Calculated properties

compound, space group, system, functional, remark, result
HfB2, P6/mmm, interstitial V, RPBE on r2SCAN geometries, not checked against measurements; may not be converged with the cell's size; it pushes an atom of B off its site, V defect formation energy (reference: elemental bulk V) 10.47 eV
RuTi, "Pm-3m, #221", "substitutional Na impurity at the Ti site, chemical-potential range limited by precipitation of the pure elements or by vacancies forming spontaneously, without other compounds as competing phases", DFT (r2SCAN), not checked against measurements; may not be converged with the cell's size, "defect formation energy of dissolved Na, Ru-rich chemical potentials, bulk Na reference 1.86 eV; defect formation energy of dissolved Na, Ti-rich chemical potentials, bulk Na reference 3.56 eV"
V2N, "P-31m, #162", "substitutional Pt impurity at the N site, most stable of the symmetry-inequivalent sites, chemical-potential limits from the pure elements or the onset of spontaneous vacancies, other compounds neglected", RPBE on r2SCAN geometries, not checked against measurements, "defect formation energy of dissolved Pt, V-rich chemical potentials, bulk Pt reference 3.08 eV; defect formation energy of dissolved Pt, N-rich chemical potentials, bulk Pt reference 5.63 eV"
RhSi, "Pnma, #62", substitutional K impurity at the Rh site, optB86b-vdW on r2SCAN geometries, not checked against measurements, solution energy of K relative to bulk K and bulk Rh 5.64 eV
an extra Mo atom in amorphous TeO2, -, "charge 0, mean over cells' lowest sites", HSE06 on r2SCAN geometries, not checked against measurements; a learned potential made the glass, solution energy referenced to the isolated Mo atom -6.60 eV
NbSi2, "P6222, #180", substitutional Ru impurity at the Si site, optB86b-vdW on r2SCAN geometries, not checked against measurements, solution energy of Ru relative to bulk Ru and bulk Si 1.84 eV
an extra Sn atom in silicon-rich hydrogenated amorphous silicon nitride (SiN:H) with 13% H, -, "charge +1, Fermi level at mid-gap, mean over cells' lowest sites", HSE06 on r2SCAN geometries, not checked against measurements; the glass is a bond-switching model, solution energy referenced to the isolated Sn atom -0.43 eV
interstitial Zn in amorphous Na2Si2O5, -, "q = +2, EF = Eg/2 above the VBM, average of the lowest-energy sites of all cells", r2SCAN+rVV10 on r2SCAN geometries, not checked against measurements; a learned potential made the glass, solution energy with respect to elemental bulk Zn 0.05 eV; solution energy referenced to the isolated Zn atom -1.63 eV
Ni2Al3, "P-3m1, #164", substitutional Ir impurity at the Ni site, DFT (r2SCAN), not checked against measurements, solution energy of Ir relative to bulk Ir and bulk Ni -0.55 eV
ZrSi2, "Cmcm, #63", "substitutional Ca impurity at the Zr site, chemical-potential range limited by precipitation of the pure elements or by vacancies forming spontaneously, without other compounds as competing phases", optB86b-vdW on r2SCAN geometries, not checked against measurements, "defect formation energy of dissolved Ca, Zr-rich chemical potentials, bulk Ca reference 1.53 eV; defect formation energy of dissolved Ca, Si-rich chemical potentials, bulk Ca reference -0.48 eV"
TiAl3, I4/mmm, "V on Al's site, the lowest of the inequivalent sites, rich limits set by the pure elements or spontaneous vacancies, ignoring other compounds", PBEsol on r2SCAN geometries, not checked against measurements, "defect formation energy of dissolved V, Ti-rich chemical potentials, bulk V reference 0.35 eV; defect formation energy of dissolved V, Al-rich chemical potentials, bulk V reference 0.89 eV"
interstitial Rh in amorphous Si4O5N2, -, "total cell charge 0, mean over cells of the lowest-energy site", DD-PBE0 on r2SCAN geometries, not checked against measurements; a learned potential made the glass, solution energy referenced to the isolated Rh atom -2.72 eV
ZrB2, "P6/mmm, #191", substitutional Ta impurity at the Zr site, RPBE on r2SCAN geometries, not checked against measurements; may not be converged with the cell's size, solution energy of Ta relative to bulk Ta and bulk Zr 0.90 eV
Pd2Si, P-62m, interstitial Mo, DFT (r2SCAN), "not checked against measurements; a lower, disordered structure isn't counted; it pushes an atom of Pd off its site", Mo defect formation energy (reference: elemental bulk Mo) 2.26 eV
an extra Ta atom in hydrogenated amorphous silicon carbonitride (SiCN:H) with 39% H, -, "charge 0, mean over cells' lowest sites", r2SCAN+rVV10 on r2SCAN geometries, not checked against measurements; the glass is a bond-switching model, solution energy with respect to elemental bulk Ta 2.05 eV; solution energy referenced to the isolated Ta atom -6.25 eV
Mo, "Im-3m, #229", Ca on a lattice site, RPBE on r2SCAN geometries, not checked against measurements, Ca defect formation energy (reference: elemental bulk Ca) 2.78 eV